According to r2SCAN+rVV10//rev-vdW-DF2, SiH3Cl(ads) → SiH3(ads) + Cl(ads) on WSi2(112) (tetragonal, Si termination, F precoverage 16.9 nm⁻²) (simulation cell of 1.24 nm² in the surface plane) (remark: not checked against measurements; the surface itself rearranges; the layer rearranges into a higher form than its reference, and a lower one may exist; the layer has a lower arrangement that the search missed; may include a further rebuilding of the surface) has an energy of reaction with all species adsorbed separately of 0.84 eV.
According to RPBE on r2SCAN geometries, Ga replacing Al in RuAl (Pm-3m) (chemical-potential range limited by precipitation of the pure elements or by vacancies forming spontaneously, without other compounds as competing phases) (remark: not checked against measurements) has a defect formation energy of dissolved Ga, Ru-rich chemical potentials, bulk Ga reference of -0.54 eV and a defect formation energy of dissolved Ga, Al-rich chemical potentials, bulk Ga reference of 0.73 eV.